Simulation summary

r2SCAN+U gives MgVP2O7 (space group P-1, No. 2) an electron density of states mass of 0.61 m_e, an effective density of conduction states at 300 K of 1.2e+19 per cm³, a distance to the next conduction band of its spin of 0.27 eV, a hole density of states mass of 23 m_e, an effective density of valence states at 300 K of 2.9e+21 per cm³ and a distance to the next valence band of its spin of 0.02 eV.
DFT (r2SCAN) predicts that TlY(AsO4)2 (space group I-4m2, No. 119) has an electron density of states mass of 0.36 m_e, an effective density of conduction states at 300 K of 5.4e+18 per cm³, a distance to the next conduction band of 3.58 eV, a hole mass of 3.7 m_e, a hole density of states mass of 6.3 m_e and an effective density of valence states at 300 K of 4e+20 per cm³.
DFT (r2SCAN) predicts that Yb2SiS4 (space group P21/m, No. 11) has an electron density of states mass of 0.51 m_e, an effective density of conduction states at 300 K of 9.1e+18 per cm³, a distance to the next conduction band of 0.51 eV, a hole density of states mass of 43 m_e, an effective density of valence states at 300 K of 7e+21 per cm³ and a distance to the next valence band of 0.00 eV.
r2SCAN+rVV10 gives ordered K0.5Na0.5PbCl3 (space group R3, No. 146) an electron density of states mass of 3.9 m_e, an effective density of conduction states at 300 K of 2e+20 per cm³, a distance to the next conduction band of 0.02 eV, a hole mass of 0.83 m_e, a hole density of states mass of 0.80 m_e and an effective density of valence states at 300 K of 1.8e+19 per cm³.
DFT (r2SCAN) gives phenakite-type Be2GeO4 an electron density of states mass of 0.51 m_e, an effective density of conduction states at 300 K of 9.1e+18 per cm³, a distance to the next conduction band of 1.70 eV, a hole mass of 4.5 m_e, a hole density of states mass of 10 m_e and an effective density of valence states at 300 K of 7.9e+20 per cm³.
DFT (r2SCAN) gives Sr2SnO2S2 (space group C2/m, No. 12) an electron density of states mass of 0.75 m_e, an effective density of conduction states at 300 K of 1.6e+19 per cm³, a distance to the next conduction band of 1.76 eV, a hole mass of 1.4 m_e, a hole density of states mass of 3.8 m_e and an effective density of valence states at 300 K of 1.8e+20 per cm³.
r2SCAN+rVV10 gives C3H10BF4N (space group P21/m) an electron density of states mass of 1.1 m_e, an effective density of conduction states at 300 K of 2.8e+19 per cm³, a distance to the next conduction band of 0.88 eV, a hole mass of 22 m_e, a hole density of states mass of 13 m_e and an effective density of valence states at 300 K of 1.2e+21 per cm³.
DFT (r2SCAN) gives KAgZrSeS2 (space group P21/m, No. 11) an electron density of states mass of 1.3 m_e, an effective density of conduction states at 300 K of 3.7e+19 per cm³, a distance to the next conduction band of 0.20 eV, a hole mass of 0.80 m_e, a hole density of states mass of 1.4 m_e and an effective density of valence states at 300 K of 4.3e+19 per cm³.
r2SCAN+rVV10 gives rubidium calcium chloride (RbCaCl3) (space group I4/mcm, No. 140) an electron density of states mass of 0.43 m_e, an effective density of conduction states at 300 K of 7e+18 per cm³, a distance to the next conduction band of 0.29 eV, a hole mass of 3.2 m_e, a hole density of states mass of 9.8 m_e and an effective density of valence states at 300 K of 7.7e+20 per cm³.
r2SCAN+rVV10 predicts that Ba7Sb4O (space group C2/m, No. 12) has an electron density of states mass of 1.9 m_e, an effective density of conduction states at 300 K of 6.8e+19 per cm³, a distance to the next conduction band of 0.30 eV, a hole mass of 2.5 m_e, a hole density of states mass of 4.9 m_e and an effective density of valence states at 300 K of 2.7e+20 per cm³.
r2SCAN+U gives La3VO5(OH)3 (space group P21/m, No. 11) an electron density of states mass of 3.6 m_e, an effective density of conduction states at 300 K of 1.7e+20 per cm³, a distance to the next conduction band of its spin of 0.00 eV, a distance to the conduction bottom of the other spin of 0.62 eV, a hole mass of 31 m_e and a hole density of states mass of 17 m_e.
r2SCAN+U gives strontium chromium oxide (Sr2CrO4) (space group P21/c, No. 14) an electron density of states mass of 4.2 m_e, an effective density of conduction states at 300 K of 2.2e+20 per cm³, a distance to the next conduction band of its spin of 0.03 eV, a hole mass of 8.3 m_e, a hole density of states mass of 6.4 m_e and an effective density of valence states at 300 K of 4.1e+20 per cm³.
DFT (r2SCAN) gives SbP5O14 (space group Pnma, No. 62) an electron density of states mass of 3.4 m_e, an effective density of conduction states at 300 K of 1.6e+20 per cm³, a distance to the next conduction band of 0.00 eV, a hole mass of 7.4 m_e, a hole density of states mass of 12 m_e and an effective density of valence states at 300 K of 1.1e+21 per cm³.
DFT (r2SCAN) predicts that Bi2Te2O7 (space group C2/m, No. 12) has an electron density of states mass of 0.77 m_e, an effective density of conduction states at 300 K of 1.7e+19 per cm³, a distance to the next conduction band of 0.22 eV, a hole mass of 1.7 m_e, a hole density of states mass of 4.1 m_e and an effective density of valence states at 300 K of 2.1e+20 per cm³.
r2SCAN+U predicts that Li2CrCl4 (space group C2/m) has an electron density of states mass of 4.7 m_e, an effective density of conduction states at 300 K of 2.6e+20 per cm³, a distance to the next conduction band of its spin of 2.06 eV, a hole mass of 7.2 m_e, a hole density of states mass of 6.6 m_e and an effective density of valence states at 300 K of 4.3e+20 per cm³.
DFT (r2SCAN) gives potassium scandium chromium sulfide (K3ScCr2S6) (space group C2/m, No. 12) an electron density of states mass of 3.6 m_e, an effective density of conduction states at 300 K of 1.7e+20 per cm³, a distance to the next conduction band of its spin of 0.03 eV, a distance to the conduction bottom of the other spin of 0.15 eV, a hole mass of 4.0 m_e and a hole density of states mass of 5.3 m_e.